DFT results

Formula & Space group & Method & Result \\
\hline
Co2Ni7H & P-31m & r²SCAN & energy above competing phases 30 meV/atom; states at Fermi level 0.99 per eV per atom \\
AgAs$_{2}$Cs$_{2}$O$_{7}$ & Imm2 & r²SCAN & energy above competing phases 18 meV/atom \\